DFT results

HSE06 hybrid DFT gives interstitial O in CaF2 [Fm-3m] (remark: a lower state may be missing; the guest may have taken a host atom's site; this method missed its lab check on levels) a ZPL position for hole capture by a center of charge -2 of 4.98 eV, an E$_{rel}$ (h⁺ capture at q = -2) of 1.85 eV, a mean energy of the phonons coupled to hole capture by a centre of charge -2 of 43 meV, a lower limit of the Huang-Rhys parameter for hole capture at q = -2 of 42.8, a classical barrier height E$_b$ for nonradiative h⁺ capture at q = -2 of 1.31 eV and an emission peak energy for radiative hole capture in charge state -2 of 3.12 eV.
HSE06 on r2SCAN geometries predicts that a Zn atom (bonded to 4 O; to 5 O without the defect; 3.66 Å from the defect) at an O vacancy holding two H (charge +2; as one H on metal and a hydroxyl; the missing O was bonded to 1 In and 3 Zn; nearest metals Zn at 1.8 Å, In at 2.0 Å, Zn at 2.4 Å, Zn at 2.4 Å and In at 3.6 Å) in a-InGaZnO (In:Ga:Zn = 5:1:6) (remark: such values missed their lab check; a learned potential made the glass; includes a lasting rearrangement of the glass) has a ⁶⁷Zn quadrupolar coupling constant C_Q of -18.3 MHz.
RPBE predicts that Co in hcp Ru at the symmetric tilt grain boundary with boundary plane (10$\bar{1}$1) and rotation axis [1$\bar{2}$10] (solute concentration at the boundary of 1 atom/0.66 nm²) (remark: only its sign in r2SCAN was checked against measurements) has an effect of solute on work of separation, per solute atom, Rice-Wang (positive = cohesion-enhancing, negative = embrittling), ground-state solute site on either fracture surface of 0.04 eV.
r2SCAN+rVV10 gives the reaction OH* + EtSH → SEt* + H2O (surface group's replacement) on hydroxylated hexagonal La$_2$O$_3$(0001) (10.0 OH nm⁻²) (surface supercell of 1.20 nm²) (remark: the product isn't quite the equation's) a zero-point energy correction to the reaction energy from the separated reactants to the separated products of 0.02 eV.
PBEsol ΔSCF on r2SCAN+rVV10 geometries gives an S atom (bonded to H and C, and to Hf of the surface) of intact adsorbed BuSH on amorphous HfO$_2$ with 6.7 OH groups/nm² (at a coverage of 0.84/nm²) (remark: its lab check passed, but had no case like this; one small patch, and a learned potential made the glass) a S 2p3/2 binding energy (referenced to the vacuum level of the adsorbate-free surface, calibrated to one measured line) of 168.13 eV.
PBE0-D3(BJ)/SMD//B3LYP-D4 with no outer waters gives the aqueous conversion of [TaO(C6H4O2)(OH)2(H2O)]⁻ (distorted octahedral, singlet, ligand bound by 2 phenolic O) to [TaO(C6H4O2)(OH)2]⁻ (square pyramidal, singlet, ligand bound by 2 phenolic O) (balanced by liquid water; ligand, in any protonation state: catecholate) (remark: not checked against measurements) a standard Gibbs energy change at 25 °C of 1.7 kJ/mol.
binary-encounter-Bethe (BEB) theory on Hartree-Fock orbitals with an ωB97M-V threshold predicts that gaseous NI3 (name: nitrogen triiodide) (remark: not checked against measurements) has a σ$_{ion}$ (total, electron impact, 70 eV) of 16.8 Å², a σ$_{ion}$ (total, electron impact, 100 eV) of 15.5 Å², a σ$_{ion}$ (total, electron impact, 200 eV) of 11.4 Å², a σ$_{ion}$ (total, electron impact, 500 eV) of 6.30 Å² and a σ$_{ion}$ (total, electron impact, 1000 eV) of 3.73 Å².
PBE0-D3(BJ) predicts that gaseous Si(NiPr2)(OMe)3 has a molecular dipole of 0.88 D, an energy of the highest occupied molecular orbital of -6.26 eV, a calculated frontier orbital energy gap of 6.07 eV, an E$_{ZPVE}$ of 853.0 kJ/mol, a S° at T = 298 K of 606 J/(mol K) and a harmonic vibrational frequency of the most intense IR band of 1143 1/cm.
r2SCAN meta-GGA gives an O atom (bonded to 2 In, 1 Ga and 1 Zn; 3.77 Å from the defect) at an O vacancy (charge 0; the missing O was bonded to 1 In and 2 Ga; nearest metals Ga at 1.2 Å, In at 1.9 Å, Ga at 2.1 Å, Ga at 3.3 Å and Zn at 3.4 Å) in a-InGaZnO (In:Ga:Zn = 2:1:2) (remark: not checked against measurements; a learned potential made the glass; it may ionize in a larger cell; with the core hole its sign may differ) an initial-state oxygen 1s core-electron binding energy minus its mean value in the film without defects of 0.12 eV and a defect-induced initial-state shift in the O 1s binding energy of the same atom of 0.02 eV.
r2SCAN meta-GGA gives an O atom (of a hydroxyl; neighbours Zn at 1.94 Å (which has 4 O), In at 2.15 Å (5 O), In at 2.30 Å (5 O); H at 1.016 Å; 1.02 Å from the defect) at interstitial H (charge +1; as a hydroxyl; nearest metals In at 2.5 Å, Ga at 2.5 Å, Zn at 2.5 Å, In at 2.5 Å and In at 3.0 Å) in a-InGaZnO$_4$ (remark: such values missed their lab check; a learned potential made the glass; the sign means little, as η is near 1) a NQCC C_Q for ¹⁷O of 3.72 MHz and a quadrupolar asymmetry parameter η$_Q$ of 1.
rev-vdW-DF2 gives COOH adsorbed on Mo(110) precovered with 2.3 (Cp) per nm² (1.75 nm² cell) (remark: this method missed its lab check on clean surfaces; the clean surface's cell may differ in width) a change in E$_{ads}$ with respect to the pristine surface (positive = less strongly bound) of -0.10 eV.
PBEsol + Kubo-Greenwood gives amorphous FeSi$_2$ (a-FeSi$_2$) (melt-quenched, begun with parallel moments, atoms at rest, two spin channels in parallel) (remark: this method missed its lab check on glasses; spin mixing could raise it; the true value may be far higher, owing to localization; it may even be an insulator; such Si-rich glasses come out far too low; functionals differ widely on it; a learned potential made the glass) a residual resistivity of 780 uOhm cm.